crystal  space group  system  functional  remark  result
trigonal indium aluminum nitride (InAlN2)  P3m1, no. 156  neutral nitrogen interstitial, biaxial ε∥ = +1.5%, (0001) plane in the ordered lattice's basis, cell size 36 atoms  DFT-PBE  -  net spin magnetisation per cell 1.074 μ_B; maximum site-projected spin moment 0.263 μ_B
cubic Cs3TeF  Pm-3m, no. 221  arsenic-for-tellurium substitution, 1-in-7 replacement  DFT-PBE  -  net spin magnetisation per cell 1 μ_B
monoclinic GaAl2AsSb2  Pm, no. 6  neutral vacancy on the arsenic sublattice (next to 2 Al and 2 Ga), 24-atom supercell  DFT-PBE  doubtful: the moment doesn't fit the electron count, so bands are partly filled on this k-mesh  net spin magnetisation per cell 0.781 μ_B; maximum site-projected spin moment 0.084 μ_B
orthorhombic TiPN3  Amm2, no. 38  vanadium-for-titanium substitution, 1-in-6 replacement  DFT-PBEsol  -  net spin magnetisation per cell 1 μ_B; maximum site-projected spin moment 0.624 μ_B
trigonal In2GaSbAs2  P3m1, no. 156  germanium-for-gallium substitution (next to 3 As and 1 Sb), 1-in-6 replacement  HSE06+D3(BJ)-ATM  doubtful  net spin magnetisation per cell 0.500 μ_B; maximum site-projected spin moment 0.048 μ_B
orthorhombic gallium aluminum arsenide (GaAlAs2)  Pmc21, no. 26  neutral vacancy on the aluminum sublattice, 32-atom supercell  DFT-PBE  doubtful  net spin magnetisation per cell 0.114 μ_B; maximum site-projected spin moment 0.015 μ_B
trigonal Ga4TeSe2S  P3m1, no. 156  lead-for-gallium substitution (site 2 of 4), 1-in-16 replacement  DFT (LDA)  doubtful: the moment doesn't fit the electron count, so bands are partly filled on this k-mesh  net spin magnetisation per cell 0.724 μ_B; maximum site-projected spin moment 0.169 μ_B
monoclinic tantalum niobium oxide (Ta3NbO10)  Pm, no. 6  nitrogen-for-oxygen substitution (site 8 of 10), doped with 5% nitrogen  DFT-PBE  -  net spin magnetisation per cell 1 μ_B; maximum site-projected spin moment 0.473 μ_B
orthorhombic GeSiO4  C2221, no. 20  neutral vacancy on the silicon sublattice, 24-atom supercell  mBJ  -  net spin magnetisation per cell 4 μ_B; maximum site-projected spin moment 0.950 μ_B
GeC  Cm  Sb substituting for Ge (site 5 of 5), 1 in 15  DFT-PBEsol  doubtful: it relaxed to a cell whose proportions differ from the given one's by over 8%  net spin magnetisation per cell 0.122 μ_B; maximum site-projected spin moment 0.005 μ_B
Mo2S3Te  P3m1  neutral S vacancy (site 3 of 3), 24-atom cell  rev-vdW-DF2  doubtful  net spin magnetisation per cell 0.117 μ_B; maximum site-projected spin moment 0.035 μ_B
tetragonal MgScSe2I  I-4m2, no. 119  zirconium-for-scandium substitution, 1-in-5 replacement  WC  doubtful: the moment doesn't fit the electron count, so bands are partly filled on this k-mesh  net spin magnetisation per cell 0.889 μ_B; maximum site-projected spin moment 0.398 μ_B
monoclinic lanthanum yttrium tantalum oxide (LaYTa2O8)  C2, no. 5  molybdenum-for-tantalum substitution (site 2 of 2), 1-in-8 replacement  PW91  -  net spin magnetisation per cell 1 μ_B; maximum site-projected spin moment 0.732 μ_B
orthorhombic scandium aluminum nitride (Sc2AlN3)  Immm, no. 71  mercury-for-aluminum substitution, in-plane biaxial strain of -1.5%, (001) orientation (pseudocubic {110}), 1-in-5 substitution  AM05  doubtful: the moment doesn't fit the electron count, so bands are partly filled on this k-mesh  net spin magnetisation per cell 0.890 μ_B; maximum site-projected spin moment 0.126 μ_B
cubic barium dichloride  Fm-3m, no. 225  neutral vacancy on the barium sublattice, 24-atom supercell  DFT-PBE  -  net spin magnetisation per cell 2 μ_B; maximum site-projected spin moment 0.088 μ_B
trigonal Cd4S3Se  P3m1, no. 156  copper-for-cadmium substitution (site 4 of 4), 1-in-16 replacement  DFT-PBEsol  doubtful  net spin magnetisation per cell 0.366 μ_B; maximum site-projected spin moment 0.113 μ_B
monoclinic In4AsSb2P  Pm, no. 6  neutral vacancy on the arsenic sublattice, 32-atom supercell  PBEsol+D3(BJ)  doubtful  net spin magnetisation per cell 0.027 μ_B; maximum site-projected spin moment 0.002 μ_B
In3Al6CN8  P1  far pair  r2SCAN+D4  -  net spin magnetisation per cell 2 μ_B; maximum site-projected spin moment 0.391 μ_B
Ga6Se5S  -  arsenic-for-selenium substitution (site 5 of 5) in a sheet, 1-in-15 replacement  DFT-r2SCAN  -  net spin magnetisation per cell 1 μ_B; maximum site-projected spin moment 0.217 μ_B
monoclinic potassium tin arsenide (K5SnAs3)  P21/c, no. 14  neutral vacancy on the arsenic sublattice (6-fold site), 36-atom supercell  DFT-r2SCAN  -  net spin magnetisation per cell 1.001 μ_B; maximum site-projected spin moment 0.105 μ_B
orthorhombic zinc diselenite (ZnSe2O5)  Pbcn, no. 60  nitrogen-for-oxygen substitution (site 1 of 3), 1-in-20 replacement  revPBE+D3(BJ)  -  net spin magnetisation per cell 1 μ_B; maximum site-projected spin moment 0.526 μ_B
AlNbO4  Pnc2  Si substituting for Al, 1 in 4  DFT-PBEsol  -  net spin magnetisation per cell 1 μ_B; maximum site-projected spin moment 0.138 μ_B
monoclinic Si2GeN4  P21/m, no. 11  carbon-for-nitrogen substitution (site 2 of 4), 1-in-16 replacement  DFT-r2SCAN  -  net spin magnetisation per cell 0.999 μ_B; maximum site-projected spin moment 0.386 μ_B
B2 caesium chloride  -  oxygen-for-chlorine substitution, 1-in-16 replacement  DFT-PBE  -  net spin magnetisation per cell 1 μ_B
Li2MnSiO4  Fmm2  neutral O vacancy (site 2 of 2), 32-atom cell  DFT-PBEsol  -  net spin magnetisation per cell 0.001 μ_B; maximum site-projected spin moment 4.345 μ_B
orthorhombic magnesium aluminium oxide (MgAl2O4)  Imma, no. 74  neutral vacancy on the magnesium sublattice, 28-atom supercell  DFT-PBEsol  doubtful  net spin magnetisation per cell 1.998 μ_B
monoclinic Al3B5N8  Cm, no. 8  carbon-for-nitrogen substitution (site 4 of 6), 1-in-16 replacement  DFT-HSE06  doubtful  net spin magnetisation per cell 0.000 μ_B; maximum site-projected spin moment 0.000 μ_B
Hf2ZrS2Se4  -  niobium-for-hafnium substitution (next to 1 S and 5 Se) in a sheet, 1-in-6 replacement  DFT-r2SCAN  doubtful  net spin magnetisation per cell 1 μ_B; maximum site-projected spin moment 0.468 μ_B
tetragonal calcium bismuth arsenide (Ca4BiAs)  I4mm, no. 107  nickel-for-arsenic substitution, 1-in-5 replacement  DFT-PBEsol  doubtful  net spin magnetisation per cell 0.107 μ_B; maximum site-projected spin moment 0.010 μ_B
monoclinic Sn4S7Se  Pm, no. 6  phosphorus-for-sulfur substitution (site 5 of 5), doped with 7.14% phosphorus  r2SCAN+rVV10  -  net spin magnetisation per cell 1 μ_B; maximum site-projected spin moment 0.242 μ_B
trigonal scandium gallium aluminum nitride (ScGaAlN3)  P3m1, no. 156  cadmium-for-gallium substitution (site 2 of 2), 1-in-6 replacement  B3LYP  doubtful  net spin magnetisation per cell 0.000 μ_B; maximum site-projected spin moment 0.000 μ_B
half-Heusler TiPtSn  F-43m, no. 216  vanadium-for-titanium substitution, 1-in-8 replacement  DFT-PBEsol  -  net spin magnetisation per cell 1 μ_B; maximum site-projected spin moment 1.295 μ_B